Calculated properties

Calculations on Zn9Cu6Te2 in P-4m2 with hybrid DFT (HSE06) yield a calculated band gap Eg of 0.00 eV.
With DFT (r2SCAN), we obtain for a VB4(201) slab in Pnnm a surface formation energy of 2.82 J/m^2.
With DFT (r2SCAN), we obtain for NbGaO3 in Cm a density ρ of 5.29 g/cm3, an energy relative to competing phases of 30 meV/atom and an E_coh of 5.91 eV/atom.
Calculations on RuTi2O in P21/m with DFT (r2SCAN) yield a volume per atom of 12.8 Å^3/atom.